DD-r2SCAN run on 4H-SiC, carbon-on-silicon antisite defect adjacent to carbon-site nitrogen (C_{Si}–N_{C}), in its lowest form at each charge (remark: not checked against measurements) finished: relaxation volume in charge state +1 with the Fermi level at the valence band maximum = -8.6 Å^3, charge-state +1 relaxation volume, Fermi level pinned to the conduction band edge = -8.2 Å^3, strain derivative of the defect formation energy, dE_f/dε, for biaxial tension in the (001) plane, q = +1, E_F at the VBM = 124 meV/%, dE_f/dε for uniaxial stress ∥ [100] (ε > 0 in tension, q = +1, E_F = E_VBM, min. over orientations) = -3 meV/%, max ∂E_form/∂ε for [100] uniaxial stress, tension positive, maximum taken over orientations, charge state q = +1, ε_F = VBM = 154 meV/%
hybrid DFT (HSE06) run on wurtzite GaN (P63mc), B on Ga's site next to interstitial Be, in its lowest form at each charge (remark: not checked against measurements) finished: relaxation volume of the defect with charge 0 = 3.3 Å^3, rate of change of formation energy with (001) in-plane biaxial tensile strain at charge 0 = -177 meV/%, strain sensitivity of the defect formation energy under [100] uniaxial tensile stress, signed minimum over orientations (q = 0) = -154 meV/%, strain derivative of the defect formation energy for uniaxial stress along [100] (tensile strain positive), charge state 0, maximum over defect orientations = 127 meV/%
hybrid DFT (HSE06) run on monoclinic Ga2O3, gallium-site zinc adjacent to gallium-site zirconium (Zn_{Ga}–Zr_{Ga}), in its lowest form at each charge (remark: not checked against measurements) finished: relaxation volume in charge state +1 with the Fermi level at the valence band maximum = 12.2 Å^3, charge-state +1 relaxation volume, Fermi level pinned to the conduction band edge = 19.6 Å^3
DD-r2SCAN run on diamond cubic Si (Fd-3m), Ga on Si's site next to a vacancy of Si, in its lowest form at each charge finished: relaxation volume in charge state +1 with the Fermi level at the valence band maximum = -3.5 Å^3, charge-state +1 relaxation volume, Fermi level pinned to the conduction band edge = -6.3 Å^3, strain derivative of the defect formation energy, dE_f/dε, for biaxial tension in the (001) plane, q = +1, E_F at the VBM = 28 meV/%, dE_f/dε for uniaxial stress ∥ [110] (ε > 0 in tension, q = +1, E_F = E_VBM, min. over orientations) = 8 meV/%, max ∂E_form/∂ε for [110] uniaxial stress, tension positive, maximum taken over orientations, charge state q = +1, ε_F = VBM = 18 meV/%
DFT (r2SCAN) run on Ni2Al3 (P-3m1), P migration by the interstitial mechanism, at rest P takes a site of Al and pushes that atom out, at the highest saddle for diffusion in three dimensions, P next to 4 Ni and 5 Al, host Al/Ni displaced off the lattice sites (remark: rough, from a coarse k-mesh) finished: defect relaxation volume = 6.7 Å^3
hybrid DFT (HSE06) run on diamond-cubic Ge (Fd-3m), substitutional sulfur dopant adjacent to a substitutional antimony dopant (S_{Ge}–Sb_{Ge}), in its lowest form at each charge finished: relaxation volume in charge state +1 with the Fermi level at the valence band maximum = 11.7 Å^3, charge-state +1 relaxation volume, Fermi level pinned to the conduction band edge = 19.8 Å^3, strain derivative of the defect formation energy, dE_f/dε, for biaxial tension in the (001) plane, q = +1, E_F at the VBM = -69 meV/%, dE_f/dε for uniaxial stress ∥ [110] (ε > 0 in tension, q = +1, E_F = E_VBM, min. over orientations) = -74 meV/%, max ∂E_form/∂ε for [110] uniaxial stress, tension positive, maximum taken over orientations, charge state q = +1, ε_F = VBM = 7 meV/%
DFT (r2SCAN) run on monoclinic ZrO2, zirconium-site strontium adjacent to hydrogen at an interstitial site (Sr_{Zr}–H_{i}), in its lowest form at each charge (remark: the pair may not be bound; not checked against measurements) finished: relaxation volume in charge state -3 with the Fermi level at the valence band maximum = 18.6 Å^3, charge-state -3 relaxation volume, Fermi level pinned to the conduction band edge = 18.2 Å^3, strain derivative of the defect formation energy, dE_f/dε, for biaxial tension in the (001) plane, q = -3, E_F at the VBM = -290 meV/%, formation energy change per unit tensile strain under [100] uniaxial stress, q = -3, E_F at the valence band maximum = -177 meV/%
DFT (PBEsol) run on alpha-Al2O3 (R-3c), carbon at an interstitial site (C_{i}), in the lowest form on its migration path (remark: depends on the cell's size; a rival form or path lies close; not checked against measurements) finished: relaxation volume in charge state +4 with the Fermi level at the valence band maximum = 13.2 Å^3, charge-state +4 relaxation volume, Fermi level pinned to the conduction band edge = 46.0 Å^3
DFT (r2SCAN) run on rutile GeO2, germanium-site tantalum adjacent to a germanium-site vacancy (Ta_{Ge}–V_{Ge}), in the lowest form on its migration path (remark: not checked against measurements) finished: relaxation volume in charge state -3 with the Fermi level at the valence band maximum = 14.9 Å^3, charge-state -3 relaxation volume, Fermi level pinned to the conduction band edge = -9.8 Å^3
DFT (r2SCAN) run on Nb4N3 (I4/mmm), V_N–O complex, the lowest of the inequivalent N sites, O next to 6 Nb (remark: rough, from a coarse k-mesh) finished: defect relaxation volume = 0.8 Å^3
DFT (r2SCAN) run on Si2N2O (Cmc21), interstitial Pd, in the lowest form on its migration path (remark: not checked against measurements) finished: relaxation volume of the defect with charge 0 = 3.6 Å^3
HSEsol run on bixbyite In2O3 (Ia-3), Mg on In's site next to Zr on In's site, in its lowest form at each charge (remark: not checked against measurements) finished: relaxation volume in charge state +1 with the Fermi level at the valence band maximum = -3.9 Å^3, charge-state +1 relaxation volume, Fermi level pinned to the conduction band edge = 1.7 Å^3
hybrid DFT (HSE06) run on ordered Hf0.5Zr0.5O2 (Pc), zirconium-site aluminum adjacent to hafnium-site silicon (Al_{Zr}–Si_{Hf}), an ordered alloy, in its lowest form at each charge (remark: not checked against measurements) finished: relaxation volume in charge state -1 with the Fermi level at the valence band maximum = -5.9 Å^3, charge-state -1 relaxation volume, Fermi level pinned to the conduction band edge = -7.7 Å^3, strain derivative of the defect formation energy, dE_f/dε, for biaxial tension in the (001) plane, q = -1, E_F at the VBM = 106 meV/%, formation energy change per unit tensile strain under [100] uniaxial stress, q = -1, E_F at the valence band maximum = -74 meV/%
DFT (r2SCAN) run on polar orthorhombic HfO2 (Pca21), cobalt at an interstitial site (Co_{i}), in the lowest form on its migration path (remark: not checked against measurements) finished: relaxation volume of the defect with charge 0 = 8.7 Å^3
DFT (r2SCAN) run on Au (Fm-3m), Cl trapped at a vacancy, Cl next to 12 Au (remark: rough, from a coarse k-mesh) finished: defect relaxation volume = 4.0 Å^3
hybrid DFT (HSE06) run on cubic BN, boron-site silicon adjacent to a nitrogen-site vacancy (Si_{B}–V_{N}), in its lowest form at each charge (remark: not checked against measurements) finished: relaxation volume in charge state +1 with the Fermi level at the valence band maximum = 3.7 Å^3, charge-state +1 relaxation volume, Fermi level pinned to the conduction band edge = 4.2 Å^3, min. slope of formation energy vs. (001) biaxial tensile strain across orientational variants of the defect, q = +1, E_F = VBM = -207 meV/%, max. slope of formation energy vs. (001) biaxial tensile strain across orientational variants of the defect, q = +1, E_F = VBM = -115 meV/%, dE_f/dε for uniaxial stress ∥ [110] (ε > 0 in tension, q = +1, E_F = E_VBM, min. over orientations) = -183 meV/%, max ∂E_form/∂ε for [110] uniaxial stress, tension positive, maximum taken over orientations, charge state q = +1, ε_F = VBM = 18 meV/%